## RuAl(110) with 6.0 Cl per nm² on its terrace, etch step *RuCl + *Cl → RuCl2(g) (the Ru is an adatom, and takes Cl from the terrace), 1.00 nm² cell
r2SCAN+rVV10 results
remark: not checked against measurements; its electronic state is in doubt; r2SCAN+rVV10's magnetism here may be an artefact; the open-shell product is less sure
reaction energy with the separated products as the final state: 4.33 eV
desorption energy of the gaseous reaction product: 4.13 eV
energy to desorb the gaseous product from its lowest-energy adsorbed form found: 4.35 eV

## surface reaction Ni(CO)3_ads → Ni(CO)2_ads + CO_ads over Ni(111)
rev-vdW-DF2 results
remark: this method puts whole depositions too far uphill
reaction energy at infinite separation of the adsorbed species: -0.18 eV

## (0001) face of β-Si3N4 bearing 6.0 NH2 and 6.0 NH per 100 Å², reaction N-H* + N-Zr(C5H5)(NMe2)2* → (N)2Zr(C5H5)(NMe2)* + HNMe2 (later ligand exchange; following N-H* + ZrCp(NMe2)3 → N-Zr(C5H5)(NMe2)2* + HNMe2; the grafted Zr is bonded to one NH of the surface), 1.50 nm² supercell
r2SCAN+rVV10 results
remark: not checked against measurements; may be largely strain
energy of reaction including desorption of the gaseous product: 0.40 eV
reaction energy excluding product desorption: -0.05 eV
ΔE for desorption of the volatile product: 0.46 eV

## the reaction Al(CH3)2I* → Al(CH3)I* + CH3* on Al/Cu-terminated η2-CuAl(001) (axes b < c < a)
rev-vdW-DF2 results
remark: this method puts whole depositions too far uphill
reaction energy at infinite separation of the adsorbed species: -0.08 eV

## elementary step Al(CH3)2Cl2* + * → Al(CH3)Cl2* + CH3* on Al-terminated NiAl(100)
rev-vdW-DF2 results
remark: this method puts whole depositions too far uphill
reaction energy at infinite separation of the adsorbed species: -1.01 eV

## reaction Hf(NH2)(Cp)* → Hf(Cp)* + NH2* on Hf/N-terminated HfN(100)
RPBE//rev-vdW-DF2 results
remark: this method puts whole depositions too far uphill
reaction energy at infinite separation of the adsorbed species: 0.83 eV

## La2O3 (0001) (hexagonal, hydroxylated, 10.0 OH/nm²), reaction O-H* + O-Ta(NtBu)(NEt2)2* → (O)2Ta(NtBu)(NEt2)* + HNEt2 (later ligand exchange; following O-H* + Ta(NtBu)(NEt2)3 → O-Ta(NtBu)(NEt2)2* + HNEt2; the grafted Ta is bonded to one O and one OH of the surface), 1.20 nm² surface cell
HSE06-D3(BJ)//r2SCAN+rVV10 results
remark: not checked against measurements
overall reaction energy to separated products, best site found: 0.32 eV

## amorphous SiO2 with 4.1×10¹⁴ OH/cm², reaction O-H* + O-GeI3* → (O)2GeI2* + HI (later ligand exchange; following O-H* + GeI4 → O-GeI3* + HI; the grafted Ge is bonded to one O of the surface), 1.45 nm² surface cell
RPBE//r2SCAN+rVV10 results
remark: not checked against measurements; one patch of a glass that a learned potential made
energy change of reaction, final state = separated products: 0.80 eV
energy change of reaction up to the adsorbed products: 1.03 eV
energy cost of desorbing the gaseous product from the surface: -0.23 eV

## elementary step SiH2SiH2* → 2SiH2* on CoSi2(110) (Co/Si-terminated)
rev-vdW-DF2 results
remark: not checked against measurements
reaction energy at infinite separation of the adsorbed species: 0.42 eV

## CH3CHCH* → CH3CCH* + H* on the Si-terminated Mo5Si3(110) surface
optB88-vdW//rev-vdW-DF2 results
remark: not checked against measurements
reaction energy at infinite separation of the adsorbed species: -0.39 eV

## reaction Mo(CH2CHCH2)Cp(CO)2* → Mo(CH2CHCH2)(CO)2* + (Cp)* on Mo(111)
optB88-vdW//rev-vdW-DF2 results
remark: this method puts whole depositions too far uphill
reaction energy at infinite separation of the adsorbed species: -1.01 eV

## surface reaction IrO(CH2CHCHCH2)_ads → IrO_ads + CH2CHCHCH2_ads over Ir(100)
optB88-vdW//rev-vdW-DF2 results
remark: this method puts whole depositions too far uphill
reaction energy at infinite separation of the adsorbed species: -1.11 eV

## SiF2N(CH3)2(a) → N(CH3)2(a) + SiF2(a), Ti5Si3(0001), Si/Ti termination
RPBE//rev-vdW-DF2 results
remark: not checked against measurements; the program warned about an electronic state
reaction energy at infinite separation of the adsorbed species: 0.35 eV

## CH3OH* → CH3O* + H* on Ru(0001) precovered with 0.6 cymene nm⁻², 1.59 nm² cell, cymene: p-cymene
optB88-vdW//rev-vdW-DF2 results
remark: not checked against measurements
reaction energy at infinite separation of the adsorbed species: -0.58 eV

## GeSe glass, reaction Ge-Se + HF → Ge-F + H-Se of one molecule with one Ge-Se bond, lowest identified by screening such bonds
r2SCAN on r2SCAN+rVV10 geometries results
remark: the same calculation in r2SCAN+rVV10 missed its lab check on reaction energies; a learned potential made the glass
ΔE_rxn (vs. free molecule + empty glass, negative = favourable): -0.13 eV

## decomposition of SiCl2I* into SiCl2* and I* over the Mo/Si-terminated (110) facet of MoSi2 in its tetragonal phase
optB88-vdW//rev-vdW-DF2 results
remark: not checked against measurements
reaction energy at infinite separation of the adsorbed species: -0.03 eV

## Si0.5Ge0.5(100)-(2×1), with one H on each dimer atom, etch step (*Ge)2(*SiH)Ge• + IF5(g) → (*Ge)2(*SiH)GeF + IF4(g) (the dangling bond taking F from IF5), 1.22 nm² cell
HSE06-D3(BJ)//r2SCAN+rVV10 results
remark: not checked against measurements; one random arrangement of the alloy; other bonds change too
energy of reaction for infinitely separated reactants and products: -0.81 eV
reaction energy from separated reactants to adsorbed products: -2.56 eV
energy required to desorb the volatile reaction product: 1.75 eV

## GeSe2 glass, reaction Se-Se + CH3OH → Se-OCH3 + H-Se of one molecule with one Se-Se bond, at one 2.36 Å bond picked for a low transition state, with the attacked Se bonded to 1 Ge and 1 Se, and the leaving Se to 1 Se and 1 Ge at an angle of 101° to the bond
r2SCAN on r2SCAN+rVV10 geometries results
remark: the same calculation in r2SCAN+rVV10 missed its lab check on reaction energies; a learned potential made the glass
ΔE_rxn (vs. free molecule + empty glass, negative = favourable): 1.39 eV

## otherwise clean Ge(001)-(2×1) surface, reaction PH* → P* + H* (decomposition of an adsorbed fragment; the group's H moves to a surface Ge atom that is bonded to its site) bridging neighbouring atoms of two dimers in one row (Ge and Ge), 2.56 nm² surface cell
HSE06-D3(BJ)//r2SCAN+rVV10 results
remark: not checked against measurements; other bonds change too; the surface rearranged as it relaxed
E_rxn: 0.16 eV

## cyclo[C(CH2CH3)CH2CH2CH2CH2](a) → cyclo[C(CH2CH3)CH2CH2CH2CH](a) + H(a) step on a Ni2Al3(10-11) slab with Al termination
rev-vdW-DF2 results
remark: not checked against measurements
reaction energy at infinite separation of the adsorbed species: -0.36 eV

## dissociation of CHOH* into HCO* and H* on N-terminated ε-TaN(10-11)
rev-vdW-DF2 results
remark: not checked against measurements
reaction energy at infinite separation of the adsorbed species: -1.99 eV

## reaction CH4* → CH3* + H* on Rh(211) precovered with 7.5 CH3 per nm², surface cell area 1.07 nm²
optB88-vdW//rev-vdW-DF2 results
remark: not checked against measurements
reaction energy at infinite separation of the adsorbed species: 1.07 eV

## Al(C2H5)Cl2* dissociation to Al(C2H5)Cl* + Cl* on the (110) face of Al-terminated D0₂₃ (ZrAl3-type) ZrAl3
optB88-vdW//rev-vdW-DF2 results
remark: this method puts whole depositions too far uphill
reaction energy at infinite separation of the adsorbed species: 0.04 eV

## Si32P4O74 model of phosphosilicate glass with one phosphorus atom per eight silicon atoms, reaction P-O + CH3OH → P-OCH3 + H-O of one molecule with one P-O bond, attack at the P of one PO4 unit, 1.58 Å bond taken as typical, leaving O shared by 2 P with a bridging angle of 132°
rev-vdW-DF2 on r2SCAN+rVV10 geometries results
remark: the same calculation in r2SCAN+rVV10 missed its lab check on reaction energies; the glass is a bond-switching model
ΔE_rxn (vs. free molecule + empty glass, negative = favourable): 0.11 eV

## ScF3(100) at its sixfold site, ligand transfer F* + SiCl2(CH3)2 → Cl* + SiFCl(CH3)2, which hands Cl to a top Sc atom (originally bonded to 6 F), 1.62 nm² cell
ωB97M-V//r2SCAN+rVV10 results
remark: not checked against measurements; other bonds change too
reaction energy from the most stable bound state found to the separated products: 1.20 eV

## clean NiO(100) surface, etch step *OH + *OH → *O + H2O(g) (H2O forming from OH and a neighbouring OH; once the site has reacted with 2 HBr), 1.38 nm² surface cell
RPBE//r2SCAN+rVV10 results
remark: not checked against measurements; no Hubbard U; other bonds change too; the initial surface may have a lower form
reaction energy with the separated products as the final state: 0.08 eV

## LiF(100) facet, ligand transfer F* + GaCl3 → Cl* + GaFCl2, which hands Cl to a top Li atom (originally bonded to 5 F), 1.18 nm² surface cell
RPBE//r2SCAN+rVV10 results
remark: not checked against measurements; the product has a lower form
reaction energy at infinite separation of both reactants and products: 1.86 eV

## Si(111) with one H bonded to every outermost Si atom, etch step (*Si)SiF3 + F(g) → *Si• + SiF4(g) (F• breaking the last Si-Si back bond), 1.15 nm² surface cell
HSE06-D3(BJ)//r2SCAN+rVV10 results
remark: not checked against measurements; its electronic state is in doubt
reaction energy from the separated reactants to the adsorbed products, before desorption: -3.77 eV
desorption energy of the gaseous reaction product: 0.27 eV

## hydroxylated anatase TiO2(001), OH_t density = 4.7 nm⁻² (t = terminal), reaction O-H* + Si2Cl6 → O-Si(SiCl3)Cl2* + HCl (first ligand exchange; SiCl3 = trichlorosilyl), 1.28 nm² surface cell
r2SCAN+rVV10 results
remark: not checked against measurements
reaction energy from separated reactants to separated products, best site found: -0.65 eV

## GeS2 glass, reaction S-S + HBr → S-Br + H-S of one molecule with one S-S bond, representative 2.06 Å S–S bond, attacked S with 1 S + 1 Ge neighbours, leaving S with 1 S + 1 Ge at 94° to the bond
r2SCAN+rVV10 results
remark: this method missed its lab check on reaction energies; a learned potential made the glass
ΔE_rxn (vs. free molecule + empty glass, negative = favourable): 0.11 eV

## adsorbate-free GaN(10-10) with one Mg incorporated in the top layer at the closest like site not bonded to the reaction center, reaction NH3(g) → NH2* + H* (dissociative adsorption; NH2 goes to the Ga atom and H to the N atom) at two bonded surface atoms (bare Ga and bare N), 1.32 nm² surface cell
rev-vdW-DF2//r2SCAN+rVV10 results
remark: not checked against measurements
energy of reaction, from isolated reactants to product: -2.24 eV

## Zr2Al2O7 glass, reaction Zr-O + HBr → Zr-Br + H-O of one molecule with one Zr-O bond, one bond, 2.17 Å, low-TS and low-product site, attacked Zr: 7 O, leaving O: 1 Al, 2 Zr, at 99° and 138° to the bond
r2SCAN+rVV10 results
remark: this method missed its lab check on reaction energies; a learned potential made the glass; other bonds change too; the search is unsure in glasses with a metal; the molecule falls apart with no barrier; the attacked bond doesn't fully break
ΔE_rxn (vs. free molecule + empty glass, negative = favourable): -0.21 eV